revPBE gives fluorite-type ScH2 (space group Fm-3m) a computed electronic band gap of 0.00 eV.
PBE gives SrAgSeCl (space group P4/nmm) a computed electronic band gap of 1.07 eV.
PBEsol+D3(BJ) gives Sr3AsSb (space group Pm-3m) (at 2 GPa) a computed electronic band gap of 0.31 eV.
PBEsol predicts that Ni3Fe (space group R-3m, No. 166) (+1% equibiaxial strain in (0001)) has a computed electronic band gap of 0.00 eV.
r2SCAN predicts that SrGaAl2Si (space group P-3m1, No. 164) (under uniaxial strain of +1% in the [1-100] direction) has a computed electronic band gap of 0.00 eV.
PBEsol gives MgZnO2 (space group R-3m, No. 166) (+1.5% equibiaxial strain in (0001)) a computed electronic band gap of 2.18 eV. When Mg0.5Zn0.5O (alloy) is measured, the band gap is 4.5 eV (film).
rev-vdW-DF2 predicts that Cs2PdAgF6 (space group Fm-3m) has a computed electronic band gap of 0.00 eV.
PBE0 predicts that HfSSe (space group R3m) has a computed electronic band gap of 1.74 eV.
HSE06 predicts that Cs3CuO (space group P63/mmc, No. 194) (under uniaxial strain of -1% in the [1-100] direction) has a computed electronic band gap of 2.42 eV.
PBEsol predicts that hcp Cu (space group P63/mmc) (+1.6% biaxial strain in the (0001) plane) has a computed electronic band gap of 0.00 eV. Measurements on unstrained Cu (phase not stated) find a band gap of 0 eV (a metal, no gap).
LDA gives GeSi9 (space group R3m, No. 160) a computed electronic band gap of 0.41 eV.
LDA predicts that Ca3ZnO4 (space group Pm-3m) has a computed electronic band gap of 1.06 eV.